Calculated properties

At the r2SCAN with HSE06 band edges level, interstitial Au in alpha-quartz SiO2 in P3221 (remark: a lower state may be missing; spin-orbit coupling matters here, and is left out; less sure for a partly filled d or f shell; an unsure finite-size correction; the carriers may be the host's own; a charge may not be stable; the host's gap may be too narrow) shows a transition level above valence band (+2/+1) of 0.82 eV and a transition level below conduction band (+2/+1) of 6.97 eV.